Computed values

| Formula | Space group | Theory | Formation energy from the elements [eV per atom] |
|---|---|---|---|
| Ba2Cu5Ga4 | Fmmm | DFT (r2SCAN) | -0.22 |
| Mg4Pt3Ag | R-3m | DFT (r2SCAN) | -0.73 |